Simulation summary

I3Mo (C2/m)
functional: r2SCAN+rVV10
mean bond length between the I site and its 2 nearest neighbours: 2.806 angstrom

SrPb2O2I2 (C2/m)
functional: r2SCAN+rVV10
mean bond length between the I site and its 2 nearest neighbours: 3.239 angstrom